According to DFT-PBEsol, Nb (#229) (under (110)[1-11] shear, all other stress components relaxed) (remark: the same calculation in r2SCAN missed its lab check) has an ideal shear strength (ISS) taken as the first peak in true stress of 7.72 GPa. At the DFT-PBEsol level, an ordered alloy formed by replacing 1 out of every 8 Ga atoms with C in gallium arsenide GaAs (#216) (Ga7CAs8 (F-43m), uncharged cell, pure shear stress on (111) along [11-2], other stresses zero) (remark: not checked against measurements; earlier instabilities weren't tested) shows an ideal shear strength (ISS) taken as the first peak in true stress of 3.87 GPa, a γ_eng at τ_peak of 24.5 % and a relative change in theoretical shear strength compared with the undoped material of -23.2 %. According to HSE06 on r2SCAN geometries, an ordered alloy with Ga on 1 of 16 Si sites in Si (Fd-3m) (neutral Si15Ga cell of symmetry F-43m, in shear on (111) along [11-2], other stresses relaxed) (remark: not checked against measurements; a rough estimate, from a coarse k-mesh; earlier instabilities weren't tested) has an estimated ideal shear strength (ISS) at the peak strain from r2SCAN of 9.02 GPa. According to DFT (r2SCAN), the gallium nitride GaN (#186) (wurtzite-type, shear along [1-100] on (0001) superimposed on a constant 8 GPa hydrostatic pressure, other stresses relaxed, stress and strain excluding the hydrostatic preload) (remark: not checked against measurements) has an ideal shear strength (ISS) taken as the first peak in true stress of 20.7 GPa and a γ_eng at τ_peak of 31.5 %. According to RPBE, the aluminum nitride AlN (#186) (wurtzite-type, sheared along [-1-123] on (11-22) with the remaining stresses relaxed to zero) (remark: the same calculation in r2SCAN missed its lab check) has an ideal shear strength (ISS) taken as the first peak in true stress of 19.7 GPa. At the RPBE level, Mo (#229) (under (112)[-1-11] shear, all other stress components relaxed) (remark: the same calculation in r2SCAN missed its lab check) shows an ideal shear strength (ISS) taken as the first peak in true stress of 14.8 GPa. According to RPBE, the titanium nitride TiN (#225) (sheared along [1-10] on (110) with all other stress components relaxed to a constant 2 GPa hydrostatic tension, stress and strain in excess of their hydrostatic values) (remark: not checked against measurements; in r2SCAN an instability sets in before the peak) has an ideal shear strength (ISS) taken as the first peak in true stress of 24.1 GPa and a γ_eng at τ_peak of 19 %. According to DFT (r2SCAN), the lanthanum oxide La2O3 (#164) (A-type structure, in shear on (0001) along [-12-10], other stresses relaxed) (remark: this method missed its lab check; another distortion may set in much earlier; the structure may change to another form before the highest stress; the functionals may not fail in the same way; the indices depend on the axes' setting, which may be turned 180° about c from the usual one) has an ideal shear strength (ISS) taken as the first peak in true stress of 5.61 GPa and a normalized ideal shear strength τ_max/G of 0.141. According to HSE06 on r2SCAN geometries, ZnO (P63mc) (wurtzite structure, in shear on (11-22) along [-1-123], other stresses relaxed) (remark: the same calculation in r2SCAN missed its lab check) has an estimated ideal shear strength (ISS) at the peak strain from r2SCAN of 8.70 GPa. At the RPBE level, MoSi2 (I4/mmm) (C11b structure, in shear on (110) along [1-11], other stresses relaxed) (remark: the same calculation in r2SCAN missed its lab check) shows an ideal shear strength (ISS) taken as the first peak in true stress of 27.3 GPa. According to RPBE, the indium phosphide InP (#216) (sheared along [11-2] on the (111) plane with hydrostatic pressure held at 4 GPa, remaining stresses relaxed, stress and strain referenced to the hydrostatically compressed crystal) (remark: not checked against measurements) has an ideal shear strength (ISS) taken as the first peak in true stress of 3.64 GPa and a γ_eng at τ_peak of 31.5 %. According to RPBE, Cu (#225) (under (110)[1-10] shear, all other stress components relaxed) (remark: the same calculation in r2SCAN missed its lab check) has an ideal shear strength (ISS) taken as the first peak in true stress of 2.10 GPa.